DFT results

[r2SCAN+rVV10] As3 Ba2 Cd2 [C2/m, #12]: conduction-band effective mass = 0.30 m_0
[r2SCAN+U] Ge1 K1 O5 U1 [C2/c, #15]: conduction-band effective mass = 3.50 m_0
[r2SCAN+rVV10] C9H14Br4 [P-1, #2]: conduction-band effective mass = 13.00 m_0
[r2SCAN+rVV10] Cl6 Cu2 Ge1 Rb2 [C2/m, #12]: conduction-band effective mass = 0.41 m_0
[r2SCAN+U] Co1 Fe3 Li4 O16 P4 [Pm, #6]: conduction-band effective mass = 42.00 m_0
[r2SCAN+rVV10] ordered Mg0.4Cd0.6Se [I-4m2, #119]: conduction-band effective mass = 0.16 m_0
[DFT-r2SCAN] Sr2BiScO6 [P21/c]: conduction-band effective mass = 0.69 m_0
[r2SCAN+rVV10] C24H20Cl2O2 [P-1, #2]: conduction-band effective mass = 3.80 m_0